With GGA-PBEsol, we obtain for Ti4Hg2N (titanium mercury nitride) (space group Fd-3m) a V/N of 15.2 Å3/atom.
With r²SCAN, we obtain for Dy2SnSe (dysprosium tin selenide) (space group I41/amd) a V/N of 27.0 Å3/atom.
Calculations on W8TiSc7Sr16O48 (space group P-1) with r2SCAN+U yield a V/N of 12.9 Å3/atom.
Calculations on PbY2Te4 (space group P2/m) with r2SCAN+rVV10 yield a V/N of 35.5 Å3/atom.
With r2SCAN+rVV10, we obtain for Ni4SnSb12 (nickel tin antimonide) (space group Im-3) a V/N of 23.0 Å3/atom.
With r2SCAN+rVV10, we obtain for Hg4In5Se (space group R-3m) a V/N of 25.4 Å3/atom.
Calculations on BiSe2 (bismuth selenide) (space group C2/m) with vdW-DF-cx yield a V/N of 26.8 Å3/atom.
Calculations on BaPt2Sn2 intermetallic (space group C2/m) with r²SCAN yield a V/N of 24.3 Å3/atom.
With r²SCAN, we obtain for Ca2AuSi2 (calcium gold silicide) (space group C2/m) a V/N of 22.3 Å3/atom.
With r²SCAN, we obtain for GdPdZn intermetallic (space group P-62m) a V/N of 19.9 Å3/atom.
Calculations on Hf4C3O (space group Cmmm) with r²SCAN yield a V/N of 12.3 Å3/atom.
With r²SCAN, we obtain for Mn3Fe9Rh intermetallic (space group P1) a V/N of 12.5 Å3/atom.
Calculations on YSc2S3 (yttrium scandium sulfide) (space group P-3m1) with r²SCAN yield a V/N of 18.8 Å3/atom.
Calculations on Ga4CdAs4S (space group R3m) with optB86b-vdW yield a V/N of 23.5 Å3/atom.
With r2SCAN+rVV10, we obtain for MgCd3S4 (magnesium cadmium sulfide) (space group P-43m) a V/N of 24.3 Å3/atom.
Calculations on Zn2NI (space group Pnma) with r2SCAN+rVV10 yield a V/N of 19.5 Å3/atom.